Simulation summary

When substitutional rhenium on the silicon site in cobalt disilicide (space group Fm-3m, no. 225) (chemical potentials bounded by the elemental phases or spontaneous vacancy formation, competing compounds not considered) is calculated with RPBE on r2SCAN geometries (remark: not checked against measurements), the defect formation energy of dissolved Re, Co-rich chemical potentials, bulk Re reference is 0.12 eV and the defect formation energy of dissolved Re, Si-rich chemical potentials, bulk Re reference is 0.74 eV. When substitutional vanadium on the aluminum site in AlOs (space group Pm-3m, no. 221) (chemical potentials bounded by the elemental phases or spontaneous vacancy formation, competing compounds not considered) is calculated with optB86b-vdW on r2SCAN geometries (remark: not checked against measurements), the defect formation energy of dissolved V, Os-rich chemical potentials, bulk V reference is -1.10 eV and the defect formation energy of dissolved V, Al-rich chemical potentials, bulk V reference is -0.36 eV.